(101) LaPdBi2 surface (#129), 8.4 Å thick | r²SCAN+SOC | DOS near EF (about ±0.2 eV): 0.669 states/eV per atom